First-principles data

formula  symmetry  system  method  remark  result  experiment
rhombohedral zinc arsenate  R-3m, no. 166  -  r²SCAN  -  net magnetic moment μ 0.00 μB per atom  -
tetragonal magnesium indium selenide(100) surface  I-4, no. 82  -  HSE06, with the vacuum from r2SCAN+rVV10  -  ionisation energy (IE) of the most stable crystal face calculated with HSE06 7.22 eV; HSE06 electron affinity 4.92 eV  -
Rb2B4N4S  P63/mmc  -  r²SCAN  -  atomic volume 18.8 Å³ per atom  -
NbPS  Immm  compare: mixture  RPBE  -  bandgap computed using the RPBE functional 0.00 eV  band gap 0 eV (a metal, no gap)
tetragonal ThCu2Si2(103) surface  I4/mmm, no. 139  -  RPBE  on (103), nearest to Si  activation barrier E_a for dissociating gaseous N2 on the surface, calculated with the RPBE functional 0.85 eV; dissociation barrier of adsorbed N2 (RPBE) 1.02 eV; E_TS for N2 dissociation in RPBE 0.85 eV  -
orthorhombic Ca2Au3  Cmcm, no. 63  -  GGA-PBE  -  density ρ 9.05 g/cm^3; formation energy ΔE_cp relative to the most competing phases 23 meV/atom; energy of cohesion 3.33 eV atom⁻¹; density of states at the Fermi level 0.39 per eV per atom  -
rhombohedral Ca2PCl  R-3m, no. 166  -  r2SCAN+rVV10  -  density ρ 2.43 g/cm^3; formation energy ΔE_cp relative to the most competing phases 17 meV/atom; energy of cohesion 4.28 eV atom⁻¹  -
orthorhombic SrAlO(BO3)  Pccn, no. 56  -  r²SCAN  -  net magnetic moment μ 0.00 μB per atom  -
Nd2Ni2In  Cmmm  -  r²SCAN  4f levels left out  theoretical band-gap energy 0.00 eV  -
tetragonal AuZr5N3  P4/mmm, no. 123  -  r²SCAN  -  E_form -1.45 eV atom⁻¹  -
Sn in the Ge(001) surface at a strain of +4% and Br chemical potential Δμ = −0.48 eV  -  -  r²SCAN  -  surface free energy 0.662 J m-2; distance in Δμ to the closest phase boundary 0.36 eV; E_segr -0.211 eV  -
tetragonal CuSiBS4  I-4, no. 82  -  r2SCAN+rVV10  -  density ρ 3.30 g/cm^3; energy of cohesion 4.45 eV atom⁻¹  -